Computed values

Formula  Space group  System  Functional  Result
Ta2N  P-31m  Br substituting for N (site 1 of 2), 1 in 9  PBEsol  substitution energy 8.82 eV
monoclinic PtNiS4  P2/m  2D form, 2-layer slab  r2SCAN+D3(BJ)  electron affinity 5.65 eV